First-principles data

r2SCAN+rVV10 run on orthorhombic Y2Ni2Ge in Immm, (100) slab, 4.1 Å thick film (remark: doubtful: it includes the strain energy of another functional's geometry) finished: surface energy = 1.55 J/m2
rVV10 run on FeB-type HfSi in Pnma, (100) surface, 6.8 Å film finished: calculated band gap = 0.00 eV
PBE+D3(BJ) run on monoclinic GeSiO4 in C2 finished: energy of formation = -2.18 eV/atom
rev-vdW-DF2 run on orthorhombic CoPI in Pca21 finished: volume = 21.3 Å³/atom